r²SCAN+rVV10 predicts that the band of the Rh-C stretch of CH3 bonded to Al and Rh (one mode per cell) at the reacting site before the step Cl* + AlMe2* → AlMe2Cl (earlier: AlMe2Cl monomer dissociates at its bond to Cl) on uncovered (111) face of rhodium (1.0 nm² surface cell) (remark: such values missed their lab check in r2SCAN+rVV10) has a harmonic wavenumber of 441 cm-1 and a harmonic wavenumber with D in place of H of 406 cm-1.

RPBE//r²SCAN+rVV10 predicts that the etch step (*Ge)(*GeH)2Ge• + PF5(g) → (*Ge)(*GeH)2GeF + PF4(g) (the dangling bond taking F from PF5) on Ge(110):H (1 H per top Ge) (cell area 1.36 nm²) (remark: r2SCAN+rVV10 missed its lab check on barriers; a state is metallic, and so sensitive to the k-mesh; semilocal DFT tends to lower or remove radicals' barriers) has an activation barrier (from the adsorbed state) of 0.61 eV and an overall barrier (largest rise from any state to a later one, desorption included) of 1.00 eV.

HSE06 ΔSCF predicts that an O atom (bonded to 1 Si at 1.61 Å and 2 Hf at 2.15 to 2.32 Å; 3.3 Å from the defect's centre; 0.4 Å into the amorphous HfO2 from the SiO2/HfO2 interface nearest the channel's lower face) at Si on Hf's site (charge 0; 1.9 Å into the amorphous HfO2 from the SiO2/HfO2 interface nearest the channel's lower face) in a stack of HfO₂/SiO₂ gate stack on Si(001) (remark: atoms' shifts narrowly missed their lab check; one small model of the interface; includes a wider rearrangement of the stack) has a core-level O 1s binding-energy shift (relative to the same atom without the defect) of -0.81 eV.

DD-PBE0 on HSE06 geometries gives the (Oᵢ + Be_Si) complex in 4H-silicon carbide (4H polytype, charge -1, spin 1/2, on the quasi-cubic site of Si, about Cs symmetry, nucleus: Si with 1 O at 1.67 Å and 3 C at 1.83 to 1.87 Å, 2.49 Å from the atom with the most spin) a net spin on the atom (in its Voronoi cell) of 0.015 electrons.

DD-PBE0 on HSE06 geometries predicts that the (F_O + Al_Hf) complex in o-hafnia (#29) (charge +1, spin 1/2, on the O site with 3 Hf at a mean 2.10 Å, about C1 symmetry, nucleus: O with 1 Al at 1.89 Å and 2 Hf at 2.30 to 2.55 Å, with the most spin) (remark: a lower, rearranged state exists; the electron may be partly the host's own) has an isotropic ¹⁷O hyperfine coupling a of -48.4 MHz, an axial ¹⁷O hyperfine coupling b (A∥ = a + 2b) of -103 MHz, a quadrupole coupling eQVzz/h of ¹⁷O of -10.4 MHz and a net spin on the atom (in its Voronoi cell) of 0.661 electrons.

r²SCAN+rVV10 predicts that the reaction Sn-O + HBr → Sn-Br + H-O of one molecule with one Sn-O bond in amorphous SnO2 (at one 1.98 Å bond picked for a low product, with the attacked Sn bonded to 6 O, and the leaving O to 2 Sn at an angle of 125° to the bond, before the molecule comes) (remark: a learned potential made the glass) has a Bader charge of the attacked Sn of 2.57 e and a Bader charge of the leaving O of -1.23 e.

r2SCAN predicts that the MnP-type NiSi (011) twin boundary with Sn in place of Ni (GB solute coverage = 3.01 atoms nm⁻²) (remark: the solute changed the boundary's structure) has a shortest Sn-Ni distance of 2.62 Å, a shortest Sn-Si distance of 2.63 Å, a Bader charge of the Sn solute of 0.41 e and an expansion normal to the boundary, relative to the clean one of 0.57 Å.

PBEsol ΔSCF on r²SCAN geometries predicts that Ge_Cd in CdTe (cadmium telluride) (charge 0, atom: Te with 3 Cd at 2.84 Å and 1 Ge at 2.89 Å, 2.9 Å from the defect) (remark: such values missed their lab check, which had only other elements) has a core-level Te 3d binding-energy shift (relative to the perfect crystal) of -0.09 eV.

HSE06 predicts that interstitial O in amorphous In-Ga-Zn-O with an In:Ga:Zn atomic ratio of 2:3:1 (site whose relaxed q = 0 state is a peroxy group, bonds in Å: first O to Ga 1.97, In 2.33 and In 2.57, second O to In 2.28 and 2.43) (remark: a learned potential made the glass; not checked against measurements, and a related check on crystals missed; one site in one model) has a transition level above valence band (0/-2) of 1.64 eV.

transition-state theory on HSE06-D3(BJ)//r²SCAN+rVV10 with a CCSD(T) cluster correction predicts that the etch step (*O)3Si(NH2) + HF(g) + H2O(g) → (*O)3SiF + H2O(g) + NH3(g) (HF replacing NH2, with H2O as the proton's relay) on α-cristobalite SiO₂(101) surface with 4.9 NH₂ groups per nm² (cell area 1.63 nm²) (remark: r2SCAN+rVV10 missed its lab check on barriers; the surface is metastable, as it has a lower form) has a log10 of the rate constant of crossing the barrier in s⁻¹ (from the adsorbed state, 25 °C) of -3.5, a log10 of the rate constant of crossing the barrier in s⁻¹ (from the adsorbed state, 250 °C) of 3.1 and a log10 of the rate constant of crossing the barrier in s⁻¹ (from the adsorbed state, 600 °C) of 6.5.

HSE06 on r²SCAN+rVV10 geometries predicts that tetragonal Hf₀.₅Zr₀.₅O₂ in P42/nmc with La at 6.25% of the cation sites, compensating O vacancies at 1.56% and non-compensating O vacancies at 3.12% of the O sites (zero stress, one Hf₁₅Zr₁₅La₂O₆₁ special quasirandom structure (SQS)) (remark: the same calculation in r2SCAN+rVV10 missed its lab check; the tetragonal cell is distorted, and is tetragonal only on average) has an energy relative to the polar Pca21 phase of 10.6 meV per formula unit.

HSE06 on r²SCAN geometries predicts that an O atom (bonded to 1 In and 3 Zn at 1.93 to 2.11 Å) in amorphous oxide of In and Zn in the atomic ratio 1:2 (defect-free, melt-quenched sample 4) (remark: such values missed their lab check; a learned potential made the glass) has a quadrupole coupling C_Q of ¹⁷O of 2.93 MHz.

ωB97M-V/C-PCM//B3LYP-D4 gives the aqueous cleavage of the Si-N bond of Si(NH2)2(OH)-NHSiH3 (a cluster model of silicon nitride) by HF2⁻ (6 further explicit waters, etchant at 1 mol/L, associative path) (remark: this method missed its lab check) a Gibbs energy of the product complex relative to the separated reactants (25 °C) of -49.0 kJ/mol.

ωB97M-V//ωB97X-D3(BJ) predicts that the gas-phase reaction Hf(CH3O)3Cp + SiH3NHSiH3 → Hf(N(SiH3)2)(CH3O)2Cp + CH3OH (second reactant: a molecular model of an imide bridge; surface modeled: silicon nitride) (remark: not checked against measurements) has a Gibbs energy of reaction at 200 °C and 1 bar of 45.2 kJ/mol, a Gibbs energy of reaction at 300 °C and 1 bar of 46.7 kJ/mol and a Gibbs energy of reaction at 400 °C and 1 bar of 48.2 kJ/mol.

r2SCAN gives the (C_Si + B_Si) complex in beta-silicon nitride (net spin moment: 0 μB for charge -1, 1 μB for charge -2) (remark: the pair isn't bound at some charges; from an extrapolated curve; such values missed their lab check) a relaxation energy (charge -2, from the geometry of charge -1) of 2.23 eV and a Huang Rhys factor (charge -2, from the geometry of charge -1) of 48.

r²SCAN+rVV10 predicts that the tetragonal (P42/nmc) phase of ZrO₂ doped with Y on 12.5% of cation sites, with 3.12% of the O sites vacant for charge compensation (film constrained in plane to the (001) net of the polar phase, biaxially strained by -2%, own lowest-energy orientation, alloy modeled by one Zr₂₈Y₄O₆₂ SQS) has a volume per cation site of 33.53 Å³ and a mean in-plane stress (positive if tensile) of -3.4 GPa.